Calculated properties

PBE+D3(BJ) predicts that an ultrathin sheet of InS [P6<sub>3</sub>/mmc] (4L) has an E<sub>vac</sub> − E<sub>VBM</sub> of 5.92 eV. DFT (PBEsol) gives a (110) film of InAs (about 9 Å thick, with P for the outermost As) an E<sub>vac</sub> − E<sub>VBM</sub> of 5.12 eV. In experiments on GaP (F-43m), the ionisation energy is 6.05 eV. DFT (LDA) predicts that 2H-GaP (10-10) (9.9 Å thin film) has an E<sub>vac</sub> − E<sub>VBM</sub> of 5.37 eV. MS2 gives the (10-10) surface of MgTe [P6422] (6.5 Å film) an E<sub>vac</sub> − E<sub>VBM</sub> of 5.53 eV. DFT (LDA) gives AlGaO<sub>3</sub> (10-11) [R-3] (8.1 Å thin film) an E<sub>vac</sub> − E<sub>VBM</sub> of 7.56 eV. PBE+D3(BJ) predicts that an ultrathin sheet of Ga<sub>3</sub>P<sub>3</sub>H<sub>2</sub> [R3m] (2L) (remark: doubtful) has an E<sub>vac</sub> − E<sub>VBM</sub> of 2.75 eV. DFT (LDA) gives the (010) surface of monoclinic ZrO2 [P21/c] (10.5 Å film) an E<sub>vac</sub> − E<sub>VBM</sub> of 4.00 eV. DFT (PBE) gives GaAgO<sub>2</sub> (11-20) [P3m1] (7.7 Å thin film) an E<sub>vac</sub> − E<sub>VBM</sub> of 5.84 eV. HSE06@PBE predicts that a (001) slab of GeO<sub>2</sub> (roughly 7 Å in thickness, outermost Ge sites occupied by Hf) has an E<sub>vac</sub> − E<sub>VBM</sub> of 5.14 eV. HSE06@PBE gives ordered Ga<sub>0.2</sub>Al<sub>0.8</sub>P (100) [Imm2] (7.8 Å thin film) an E<sub>vac</sub> − E<sub>VBM</sub> of 6.15 eV. DFT (LDA) gives Al<sub>2</sub>GaYN<sub>4</sub> (010) [C2/m] (6.1 Å thin film) (remark: doubtful: the cells may differ in a second way, such as a distortion that only some of them made, so their differences needn't come from the stated change) an E<sub>vac</sub> − E<sub>VBM</sub> of 4.04 eV. DFT (PBEsol) gives an ultrathin sheet of Bi<sub>3</sub>SbSe<sub>6</sub> an E<sub>vac</sub> − E<sub>VBM</sub> of 5.76 eV. DFT (PBE) gives Al<sub>4</sub>GaPSb<sub>4</sub> (11-20) [R3m] (4.3 Å thin film) an E<sub>vac</sub> − E<sub>VBM</sub> of 5.02 eV. DFT (PBEsol) predicts that scheelite ZrGeO<sub>4</sub> (001) (7.9 Å thin film) has an E<sub>vac</sub> − E<sub>VBM</sub> of 7.56 eV. DFT (PBE) predicts that In<sub>3</sub>AsSb<sub>2</sub> (010) [Imm2] (13.5 Å thin film) has an E<sub>vac</sub> − E<sub>VBM</sub> of 4.54 eV. PBE+D3 gives a sheet of Ge5SiP6 [Cm] (2 layers) an E<sub>vac</sub> − E<sub>VBM</sub> of 4.97 eV.